| Formula | Method | Mo-O bond length in the transition state (breaking bond) [Å] | Modulus of the imaginary harmonic frequency of the transition structure on a rigid slab [1/cm] | net Bader charge of the adsorbate at the transition state [e] | ΔZPE‡ (forward) [eV] |
|---|---|---|---|---|---|
| MoO2* dissociation to MoO* + O* at the (111) surface of molybdenum | rev-vdW-DF2 | 2.90 | 84 | -1.56 | -0.03 |